Compound	Case	Theory	Remark	log10 k_∞ (s⁻¹), upper bound, 200 °C	log10 k_∞ (s⁻¹), upper bound, 300 °C	log10 k_∞ (s⁻¹), upper bound, 400 °C
gas-phase reaction Mg(acac)2(NH2Me) → Mg(acac)2 + MeNH2	acac: acetylacetonato	a collision-limit estimate on CCSD(T)//PBE0-D3(BJ)	not checked against measurements	10.5	11.7	12.6
gas-phase reaction Mg(dmae)2 → Mg(dmae) + dmae	dmae: 2-dimethylaminoethoxo	a collision-limit estimate on ωB97M(2)//PBE0-D3(BJ)	not checked against measurements	-31.9	-22.6	-16.0